DFT results

crystal; space group; system; functional; remark; specific surface energy [J m-2]
(1 0 0)-oriented Ti5Te surface; No. 65; 4.0 Å film; r²SCAN+SOC; -; 1.52
Sr8Ag; I4/mmm; (001) surface, 4.4 Å film; WC; doubtful: it includes the strain energy of another functional's geometry; 0.62
(10-10)-oriented Be3ZnCd2Se3Te3 surface; No. 157; 12.2 Å film; GGA-PBEsol; -; 0.34
(11-20)-oriented SrSnO3 surface; No. 167; 11.5 Å film; PET-OMat-S+D3(BJ) (machine-learned potential); -; 1.35
(1 1 0)-oriented Ta2WCu surface; No. 123; 6.9 Å film; r²SCAN; -; 2.66
(0 1 0)-oriented Al2GaPAs2 surface; No. 44; 5.9 Å film; LDA; doubtful: it includes the strain energy of another functional's geometry; 0.99
(11-20)-oriented Rb2LiIrH6 surface; No. 164; 5.9 Å film; HSEsol+SOC; doubtful: it includes the strain energy of another functional's geometry; 0.30
K2VCl3F; Immm; (010) surface, 12.2 Å film; LDA+U; "not the ground state; doubtful: it includes the strain energy of another functional's geometry"; 0.43
Y4Co4Ga; C2/m; (010) surface, 8.0 Å film; GGA-PBEsol; -; 1.51
(1 0 0)-oriented WMo8 surface; No. 139; 9.4 Å film; r²SCAN+SOC; doubtful: it includes the strain energy of another functional's geometry; 3.46
(1 1 0)-oriented RuZn4 surface; No. 87; 17.7 Å film; GGA-PBEsol; -; 1.21
(0001)-oriented Co3Ga2Al2 surface; No. 166; 19.2 Å film; HSE06; doubtful: it includes the strain energy of another functional's geometry; 1.54
α′-Ag3In; Pm-3m; (111) surface, 9.6 Å film; rSCAN; doubtful: it includes the strain energy of another functional's geometry; 0.71
(0 1 0)-oriented MnP-type IrSi surface; -; 8.1 Å film; LDA; doubtful: it includes the strain energy of another functional's geometry; 2.46
(1 1 0)-oriented Hf2CN surface; No. 129; 9.1 Å film; GGA-PBEsol; -; 1.76
(1 0 0)-oriented Al2S3 surface; No. 12; 14.9 Å film; LDA; -; 0.41
(11-20)-oriented SrLaCu2Sb2 surface; No. 164; 4.4 Å film; SG4; doubtful: it includes the strain energy of another functional's geometry; 1.01
AgAl; P4/nmm; (100) surface, 5.7 Å film; HSE06; doubtful: it includes the strain energy of another functional's geometry; 0.98
(1 0 0)-oriented MgAg2GeSe4 surface; No. 82; 14.8 Å film; PET-OMat-S (machine-learned potential); -; 0.37
Ti2N2O; Cmc21; (010) surface, 9.0 Å film; LDA; doubtful: it includes the strain energy of another functional's geometry; 1.56
(0 1 0)-oriented InAl2Sb3 surface; No. 9; 20.0 Å film; HISS+SOC; doubtful: it includes the strain energy of another functional's geometry; 0.60
(0 0 1)-oriented MnTiF6 surface; No. 225; 7.9 Å film; HSE06; -; 0.23
(1 0 0)-oriented tetragonal CrB surface; -; 5.8 Å film; GGA-PBEsol; -; 4.48
(1 0 0)-oriented PdCu3 surface; No. 139; 5.5 Å film; PET-OMat-S (machine-learned potential); -; 1.57
FrAsH; C2/m; (010) surface, 11.5 Å film; HSEsol; doubtful: it includes the strain energy of another functional's geometry; 0.33
(1 0 0)-oriented Rb2PdSSe surface; No. 36; 7.4 Å film; r²SCAN+D3(BJ)-ATM; -; 0.74
(10-10)-oriented ScTiNi surface; No. 189; 14.5 Å film; r²SCAN; doubtful: it includes the strain energy of another functional's geometry; 2.13
TaMo5; P-3m1; (10-10) surface, 7.7 Å film; EAM (force field); -; 2.49
Cs2SrZn2S4; C2/m; (010) surface, 8.1 Å film; HSE06; -; 0.47
(1 1 0)-oriented TiRuCoAl surface; No. 216; 6.3 Å film; GGA-PBEsol; -; 2.72
Y8C4Bi; C2/m; (110) surface, 3.5 Å film; GGA-PBEsol; -; 1.14
(0 1 0)-oriented Ca2PF surface; No. 59; 4.2 Å film; GGA-PBEsol; -; 0.66